rhombohedral Y3La2 (0001) [R-3m], 14.5 Å film by GGA-PBEsol => surface energy per unit area 1.07 J/m2